Calculated properties

* the reaction Mo((CH3)3CN)2(N(CH3)2)2* → Mo(CH3C(CH2)(CH3)N)((CH3)3CN)(N(CH3)2)2* + H* on Mo(110) precovered with 4.6 CO per nm², 1.75 nm² cell: harmonic transition-state theory on optB88-vdW//rev-vdW-DF2 (remark: the same calculation in rev-vdW-DF2 missed its lab check on clean surfaces' barriers; may be too fast, as any rise to the separated fragments isn't counted) lg(k_fwd/s⁻¹) at 200 °C 5.6, lg(k_fwd/s⁻¹) at 300 °C 6.9, lg(k_fwd/s⁻¹) at 400 °C 7.8
* TiC in Fm-3m, Re migration by the interstitial mechanism: r2SCAN (remark: not checked against measurements) migration barrier in all three dimensions 1.26 eV, transition-state solution energy of Re, highest saddle, vs. elemental bulk Re 10.18 eV, energy of the true interstitial relative to the lowest-energy configuration, in which it occupies a host site 0.72 eV, interstitial migration energy Em along a path that never takes a substitutional site 1.33 eV